Q: What does r2SCAN meta-GGA give for a neutral Al vacancy (site 3 of 6) in Ti4NiAgAl6 [Imm2] (24-atom cell, from the pure elements)?
A: The defect formation energy is 2.36 eV.

Task: estimate the HSE06 hybrid DFT result for neutral Sb on the Te site (Sb_Te) (site 2 of 3) in a sheet of Sb4STe5 (relative to the pure elements, supercell of 40 atoms) (remark: doubtful: it includes the strain energy of another functional's geometry).
Answer: defect formation energy 0.94 eV

Q: What does WC give for a neutral O vacancy (site 6 of 6) in Mg3InAlO6 [R3m] (33-atom cell, from the pure elements) (remark: doubtful: it includes the strain energy of another functional's geometry)?
A: The defect formation energy is 4.68 eV.

Q: What does PET-MAD-S 1.6 (machine-learned potential) give for a neutral Te vacancy (V_Te) in a sheet of WMoSe2Te2 (relative to the pure elements, supercell of 36 atoms)?
A: The defect formation energy is 2.37 eV.

Task: estimate the DFT (PBEsol) result for a neutral Se vacancy (site 1 of 2) in KBiSe2 [R3m] (28-atom cell, from the pure elements).
Answer: defect formation energy 2.04 eV

Q: What does r2SCAN meta-GGA give for a neutral Ag vacancy (V_Ag) in tetragonal MgLaAgSi2 [I-4m2] (relative to the pure elements, supercell of 25 atoms)?
A: The defect formation energy is 1.12 eV.

Task: estimate the HSE06 hybrid DFT result for a neutral Ga vacancy (V_Ga) (site 2 of 3) in tetragonal Ga2AlP3 [P-4m2] (relative to the pure elements, supercell of 48 atoms) (remark: doubtful: it includes the strain energy of another functional's geometry).
Answer: defect formation energy 5.40 eV

Q: What does SevenNet-l3i5 (machine-learned potential) give for a neutral O vacancy (V_O) in orthorhombic scandium oxyfluoride [Fddd] (relative to the pure elements, supercell of 48 atoms)?
A: The defect formation energy is 5.48 eV.

Q: What does r2SCAN+SOC give for neutral Sn on the Cu site (Sn_Cu) (site 1 of 2) in orthorhombic AgCu4AuSn2 [Amm2] (relative to the pure elements, supercell of 32 atoms) (remark: doubtful: it includes the strain energy of another functional's geometry)?
A: The defect formation energy is 1.45 eV.

Task: estimate the r2SCAN meta-GGA result for a neutral Se vacancy (site 2 of 2) in Cd2SSe [I212121] (32-atom cell, from the pure elements).
Answer: defect formation energy 3.11 eV

Q: What does DFT (PBEsol) give for a neutral Sc vacancy (V_Sc) in hexagonal Sc3Ru3Ge2Si [P-62m] (relative to the pure elements, supercell of 27 atoms)?
A: The defect formation energy is 3.90 eV.

Task: estimate the r2SCAN meta-GGA result for a neutral native Sc interstitial (Sc_i) in orthorhombic Sc3IrO7 [C222_1] (relative to the pure elements, supercell of 44 atoms) (remark: not the ground state).
Answer: defect formation energy -5.78 eV

Q: What does HSE06 hybrid DFT give for neutral Rh on the Al site (Rh_Al) in tetragonal NbRh2Al [P4/mmm] (relative to the pure elements, supercell of 32 atoms) (remark: doubtful: it includes the strain energy of another functional's geometry)?
A: The defect formation energy is 3.80 eV.

Task: estimate the rev-vdW-DF2 result for neutral O at an interstitial site (O_i) in tetragonal PtPd8 [I4/mmm] (27-atom host supercell, Pd-rich regime) (remark: doubtful: it includes the strain energy of another functional's geometry).
Answer: defect formation energy 1.00 eV

Q: What does SevenNet-l3i5+D3(BJ) (machine-learned potential) give for a neutral Cl vacancy (V_Cl) (site 3 of 3) in monoclinic titanium trichloride [C2/c] (32-atom host supercell, Ti-rich regime)?
A: The defect formation energy is 0.74 eV.

Task: estimate the DFT-LDA result for a neutral P vacancy (V_P) in tetragonal BaMnRhP2 [I-4m2] (relative to the pure elements, supercell of 25 atoms) (remark: doubtful: it includes the strain energy of another functional's geometry).
Answer: defect formation energy 3.97 eV

Q: What does DFT (PBEsol) give for a neutral Ca vacancy (V_Ca) in cubic CaLaCo4 [F-43m] (relative to the pure elements, supercell of 24 atoms)?
A: The defect formation energy is 0.86 eV.

Task: estimate the rVV10 result for a neutral Te vacancy (V_Te) (site 4 of 4) in tetragonal Pb8Se3Te5 [P-4m2] (relative to the pure elements, supercell of 32 atoms) (remark: doubtful: it includes the strain energy of another functional's geometry).
Answer: defect formation energy 1.76 eV

Q: What does r2SCAN meta-GGA give for a neutral Ni-on-Rh antisite in Ba2RhNi [R3m] (28-atom cell, from the pure elements)?
A: The defect formation energy is 0.67 eV.

Q: What does SevenNet-l3i5 (machine-learned potential) give for neutral H at an interstitial site (H_i) in rhombohedral In3GaAs4 [R3m] (relative to the pure elements, supercell of 48 atoms)?
A: The defect formation energy is 0.60 eV.

Task: estimate the HSE06 hybrid DFT result for a neutral Pd vacancy (V_Pd) (next to 10 Pd and 3 Si) in orthorhombic Pd5Si [Cmcm] (36-atom host supercell, Pd-rich regime) (remark: doubtful: it includes the strain energy of another functional's geometry).
Answer: defect formation energy 1.73 eV

Q: What does optB88-vdW give for a neutral Pt vacancy (V_Pt) (5-fold site) in tetragonal Sr2Pt3Ga4Sn [P-4m2] (relative to the pure elements, supercell of 30 atoms) (remark: doubtful: it includes the strain energy of another functional's geometry)?
A: The defect formation energy is 2.15 eV.

Task: estimate the r2SCAN meta-GGA result for a neutral In vacancy (V_In) (site 1 of 2) in tetragonal YSc2In3N6 [P4/mmm] (relative to the pure elements, supercell of 48 atoms).
Answer: defect formation energy 5.10 eV

Q: What does DFT (PBEsol) give for a neutral Zn vacancy (V_Zn) in tetragonal LaZnSi [I-4m2] (relative to the pure elements, supercell of 30 atoms)?
A: The defect formation energy is 1.47 eV.